ThAl (Cmcm): calculated and measured properties

Density: calculated: r2SCAN 7.96 g/cm³; PBE 8.05 g/cm³; r2SCAN+rVV10 8.05 g/cm³ | expt.: 8.111 g/cm³ (X-ray density)